First-principles data

1. CdHgZn4Te6 in P3m1: Stillinger-Weber (force field) volume 30.1 Å³/atom
2. intermetallic MgAg5 in F-43m, cubic: MACE-MPA-0 (machine-learned potential) shear modulus (Hill average) 23.39 GPa, Young's modulus (Hill average) 63.05 GPa, elastic constant C11 90.08 GPa, elastic constant C12 58.43 GPa, elastic constant C44 30.39 GPa, Poisson's ratio (Hill average) 0.348
3. beta-NaFeO2-type zinc germanium nitride, uniaxially strained by -1% along [100]: HSE06 calculated smallest direct gap 3.247 eV; vs measured: unstrained ZnGeN2 (Pna21): band gap = 3.2 eV
4. Ge7C in Pmm2, orthorhombic: SevenNet-0 (machine-learned potential) (remark: doubtful: it relaxed to a cell whose proportions differ from the given one's by over 8%) lowest optical phonon at the zone centre (negative if imaginary) 45.78 cm⁻¹
5. SrBeSbH in P3m1, trigonal, uniaxially strained by -1.5% along [0001]: PBEsol energy relative to the unstrained cell 0.958 meV/atom, uniaxial stress, positive in tension -1.072 GPa
6. GeSn2 in P3m1, trigonal, uniaxially strained by +3% along [0001]: SevenNet-0 (machine-learned potential) volume 32.6 Å³/atom
7. yttrium indium copper oxide Y2InCu3O6 in C2/m, monoclinic, pressure: 12 GPa: r2SCAN volume 13.6 Å³/atom
8. Pb5Si2C in P3m1, trigonal: HSE06 (remark: doubtful) density of states within about 0.2 eV of the Fermi level 0.293 states/eV per atom